First-principles data

PET-OMat-S (machine-learned potential) gives TiZrSiGe (P21/m) a V/N of 17.0 A^3/atom.
MACE-MPA-0 (machine-learned potential) predicts that LuSc3S4 (Pm-3m) has a V/N of 18.2 A^3/atom.
EAM (force field) predicts that AgAl3 (Pm-3m) has a V/N of 16.7 A^3/atom.
MEAM (force field) gives Mg5Al3 (Amm2) a V/N of 20.7 A^3/atom.